Calculations on one CH4 molecule in normal-density amorphous SiO2 generated by bond switching (at rest in the lowest-energy site of one cell, centered 3.34 Å from the nearest atom of the pristine glass, shortest contact H–O 2.93 Å) with r2SCAN+rVV10 (remark: the glass is a bond-switching model) yield a guest harm. vib. freq. (highest, glass fixed) of 3130 cm^-1, a guest harm. vib. freq. (2nd highest, glass fixed) of 3130 cm^-1, a 3rd highest harmonic frequency of the guest (host atoms fixed) of 3110 cm^-1, a 4th highest harmonic eigenfrequency of the guest with the glass immobilised of 3000 cm^-1, a 5th highest harmonic eigenfrequency of the guest with the glass immobilised of 1540 cm^-1 and a 6th highest harmonic eigenfrequency of the guest with the glass immobilised of 1540 cm^-1.

With r2SCAN+rVV10, we obtain for one Kr atom in p-OSG (SiCOH) with 2 CH3 per 3 Si (cell composition Si27C18O45H54) (transition-state structure in one cell's limiting constriction, whose centre lies 2.56 Å from the nearest atom of the undistorted network, shortest contact 2.92 Å from guest Kr to host H) (remark: the glass is a bond-switching model) a guest harm. vib. freq. (highest, glass fixed) of 60 cm^-1 and a guest harm. vib. freq. (2nd highest, glass fixed) of 50 cm^-1.

With r2SCAN+rVV10, we obtain for one CH4 molecule in Si32C16O48H32 model of organosilicate glass (SiCOH) in which one bridge in four is CH2 (static geometry at the minimum-energy site of one simulation cell, centre 2.69 Å from the closest atom of the guest-free glass, closest contact H···H = 2.36 Å) (remark: the glass is a bond-switching model) a guest harm. vib. freq. (highest, glass fixed) of 3140 cm^-1, a guest harm. vib. freq. (2nd highest, glass fixed) of 3130 cm^-1, a 3rd highest harmonic frequency of the guest (host atoms fixed) of 3110 cm^-1, a 4th highest harmonic eigenfrequency of the guest with the glass immobilised of 3000 cm^-1, a 5th highest harmonic eigenfrequency of the guest with the glass immobilised of 1540 cm^-1 and a 6th highest harmonic eigenfrequency of the guest with the glass immobilised of 1540 cm^-1.

With r2SCAN+rVV10, we obtain for one CH4 molecule in methyl-terminated OSG (SiCOH) with Me/Si = 1.0 (Si22C22O33H66 cell) (TS at the bottleneck of a single cell, center 1.67 Å from the nearest atom of the guest-free glass, closest contact d(H···H) = 2.10 Å) (remark: the glass is a bond-switching model) a 13th highest harmonic eigenfrequency of the guest with the glass immobilised of 160 cm^-1 and a 14th highest harmonic eigenfrequency of the guest with the glass immobilised of 120 cm^-1.

Calculations on one N2 molecule in amorphous sp²-bonded BN (at one cell's bottleneck, in a ring of 9 B and 9 N atoms, centred 2.13 Å from the nearest atom of the undisturbed glass, closest contact N to N 2.48 Å, at the transition state) with r2SCAN+rVV10 (remark: the glass is a bond-switching model; for the intact gas, which may also react with the glass) yield a guest harm. vib. freq. (highest, glass fixed) of 2490 cm^-1, a guest harm. vib. freq. (2nd highest, glass fixed) of 320 cm^-1, a 3rd highest harmonic frequency of the guest (host atoms fixed) of 250 cm^-1, a 4th highest harmonic eigenfrequency of the guest with the glass immobilised of 160 cm^-1 and a 5th highest harmonic eigenfrequency of the guest with the glass immobilised of 120 cm^-1.

With r2SCAN+rVV10, we obtain for one H2O molecule in borophosphosilicate glass with three B and two P to 14 Si (modelled as Si28B6P4O75) (at one cell's bottleneck, in a ring of 5 Si, 1 B, 1 P and 7 O atoms, centred 2.12 Å from the nearest atom of the undisturbed glass, closest contact H to O 1.91 Å, at the transition state) (remark: the glass is a bond-switching model; a lower path may be missing) a 7th highest harmonic eigenfrequency of the guest with the glass immobilised of 270 cm^-1 and a 8th highest harmonic eigenfrequency of the guest with the glass immobilised of 240 cm^-1.

With r2SCAN+rVV10, we obtain for one Kr atom in hydrogenated amorphous silicon carbide (SiC:H) with 42% H (modelled as Si40C44H60) (at one cell's lowest site, centred 2.27 Å from the nearest atom of the undisturbed glass, closest contact Kr to H 2.40 Å, at rest) (remark: the glass is a bond-switching model) a guest harm. vib. freq. (highest, glass fixed) of 120 cm^-1, a guest harm. vib. freq. (2nd highest, glass fixed) of 80 cm^-1 and a 3rd highest harmonic frequency of the guest (host atoms fixed) of 50 cm^-1.

Calculations on one HF molecule in non-crystalline SiOCN with 11 atom % H (represented by Si40O40N18C10H14) (transition state, bottleneck of one cell, ring atoms: 7 Si, 2 N and 5 O, center to nearest atom of unperturbed glass: 1.57 Å, shortest contact: 1.43 Å for H–O) with r2SCAN+rVV10 (remark: the glass is a bond-switching model; for the intact gas, which may also react with the glass) yield a guest harm. vib. freq. (highest, glass fixed) of 3190 cm^-1, a guest harm. vib. freq. (2nd highest, glass fixed) of 990 cm^-1, a 3rd highest harmonic frequency of the guest (host atoms fixed) of 690 cm^-1, a 4th highest harmonic eigenfrequency of the guest with the glass immobilised of 410 cm^-1 and a 5th highest harmonic eigenfrequency of the guest with the glass immobilised of 230 cm^-1.

With r2SCAN+rVV10, we obtain for one Xe atom in hydrogenated amorphous silicon carbonitride (SiCN:H) with 39% H (modelled as Si36N22C28H54) (at one cell's lowest site, centred 2.79 Å from the nearest atom of the undisturbed glass, closest contact Xe to H 2.84 Å, at rest) (remark: the glass is a bond-switching model) a guest harm. vib. freq. (highest, glass fixed) of 60 cm^-1, a guest harm. vib. freq. (2nd highest, glass fixed) of 20 cm^-1 and a 3rd highest harmonic frequency of the guest (host atoms fixed) of 10 cm^-1.